[r2SCAN+rVV10] Si₂₇C₁₈O₄₅H₅₄ supercell representing low-k OSG (SiCOH) with 2 terminal methyls per 3 Si, reaction Si-O + HF → Si-F + H-O of one molecule with one Si-O bond, representative site, bond length 1.63 Å, first shell of attacked Si: 3 O + 1 C, first shell of leaving O: 2 Si at 148° to the bond, product-state value (remark: the glass is a bond-switching model): net Bader charge of the silicon atom under attack = 3.17 e, net atomic charge of the leaving O from Bader analysis = -1.47 e, net Bader charge on the reacting molecule's F = -0.86 e, Bader charge on the transferred H atom = 0.66 e